DFT results

RPBE ΔSCF on r2SCAN+rVV10 geometries predicts that a surface Ir atom (bonded to 9 Ir, and to O of the adsorbate; 0.1 Å above the adsorbate-free surface's top heavy atom; one of 3 alike) beside reacted N2O (split into N2 (on Ir) and O (on Ir)) on bare Ir(111) surface (at a coverage of 0.98/nm²) (remark: other products may be lower) has an EB(Ir 4f7/2) (EF = 0, calibrated to one experimental line) of 60.57 eV and a ΔBE(Ir 4f7/2) vs. the substrate peak of -0.24 eV.